Computed values

| crystal | case | functional | remark | result |
|---|---|---|---|---|
| surface reaction *HCl → *Cl + *H on the Ru(0001) surface already carrying 7.9 chlorine atoms per nm² | lateral cell area: 1.02 nm² | r²SCAN+rVV10//rev-vdW-DF2 | not checked against measurements | ΔE of reaction with adsorbates at infinite separation -0.27 eV |
| amorphous SiO2 with 4.1 OH per nm² | reaction O-H* + HfI4 → O-HfI3* + HI at a full inhibitor layer of butylphosphonic acid (bound by BuPO3H2 + OH* → PC4H10O3* + H2O; 3.4 per nm²), 1.45 nm² cell | ωB97M-V//r²SCAN+rVV10 | not checked against measurements; one patch of a glass that a learned potential made; the separated products may be too high; the slab has a lower form | reaction energy including product desorption, relative to the separated reactants -0.18 eV |
| BCl3* → BCl2* + Cl* on Mo(111) | - | optB88-vdW//rev-vdW-DF2 | not checked against measurements | ΔE of reaction with adsorbates at infinite separation -0.46 eV |
| O-precovered Rh(111) (7.9 × 10¹⁴ O cm⁻²): H2* → 2 H* | lateral cell area: 1.01 nm² | optB88-vdW//rev-vdW-DF2 | not checked against measurements; the search may have missed a lower arrangement of the layer | ΔE of reaction with adsorbates at infinite separation -0.17 eV |